We ran PBEsol ΔSCF on r2SCAN+rVV10 geometries on a C atom (in C9H17N2O3Zr; bonded to 3 H and N; one of 4 alike) of the adsorbed product of the step O-Zr(C5H5)(NMe2)2* + O3 → O-Zr(NMe2)2(C5H5O3)* (earlier: ZrCp(NMe2)3 binds at O-H and loses NMe2 as HNMe2) on α-cristobalite SiO2(101) with 4.9 single silanols per nm² (coverage 0.61 per nm²) (remark: its lab check passed, but had no case like this; the product may have lower forms) and found that its C 1s binding energy (referenced to the vacuum level of the adsorbate-free surface, calibrated to one measured line) is 290.81 eV.